the ScTe3 (001) surface [P21/m, no. 11] was studied in r2SCAN+D4, where its work function φ equals 5.19 eV.